| Formula | Space group | System | Method | Result |
|---|---|---|---|---|
| LiLaIn6 | P4/mmm | +2% uniaxial strain along [110] | PBEsol | largest La–ligand distance in the first coordination shell 3.352 angstrom |
| CaLa2TiO6 | P2_1/c | -1.5% uniaxial strain along [010] | PBEsol | largest La–ligand distance in the first coordination shell 2.937 angstrom; strain averaged over the two transverse directions 0.515 % |
| La2YLuO6 | Pm | -1% uniaxial strain along [001] | PBE | largest La–ligand distance in the first coordination shell 2.751 angstrom; strain averaged over the two transverse directions 0.650 % |
| La2LuAl3O9 | Cmmm | at 2.5 GPa | PBE | largest La–ligand distance in the first coordination shell 2.774 angstrom; dilatation ΔV/V -1.232 % |
| orthorhombic LaMnO3 | - | -1.6% biaxial strain in the (001) plane | r2SCAN | largest La–ligand distance in the first coordination shell 2.853 angstrom; εzz (z normal to the (001) plane) 1.477 % |
| RbLaCuO3 | Imm2 | at 6 GPa | PBEsol | largest La–ligand distance in the first coordination shell 2.670 angstrom; dilatation ΔV/V -5.308 % |
| FeB-type LaSi | - | at 3 GPa | PBEsol | largest La–ligand distance in the first coordination shell 3.224 angstrom; dilatation ΔV/V -3.744 % |
| LaZn2 | Imma | - | r2SCAN | largest La–ligand distance in the first coordination shell 3.869 angstrom |
| LaMnCo | Imma | -1.5% biaxial strain in the (001) plane | PBE | largest La–ligand distance in the first coordination shell 3.291 angstrom; εzz (z normal to the (001) plane) 1.860 % |
| La3NbO7 | Cmcm | -1.5% uniaxial strain along [100] | PBE | largest La–ligand distance in the first coordination shell 2.750 angstrom; strain averaged over the two transverse directions 0.571 % |
| LaAsTe | Pnma | +1.2% biaxial strain in the (001) plane | r2SCAN | largest La–ligand distance in the first coordination shell 3.355 angstrom; εzz (z normal to the (001) plane) -0.850 % |
| LaBrCl2 | Pm | +1.5% uniaxial strain along [100] | PBEsol | largest La–ligand distance in the first coordination shell 3.110 angstrom; strain averaged over the two transverse directions -0.375 % |
| LaYCuO4 | Aem2 | -2.4% biaxial strain in the (010) plane | PBE | largest La–ligand distance in the first coordination shell 2.829 angstrom; εzz (z normal to the (010) plane) 2.382 % |
| La2YScO6 | Amm2 | at 15 GPa | PBEsol | largest La–ligand distance in the first coordination shell 2.543 angstrom; dilatation ΔV/V -8.710 % |
| Ba2LaSbO6 | C2/m | at 12 GPa | PBEsol | largest La–ligand distance in the first coordination shell 2.283 angstrom; dilatation ΔV/V -7.598 % |
| LaAlO3 | Imma | - | PBEsol | largest La–ligand distance in the first coordination shell 2.914 angstrom |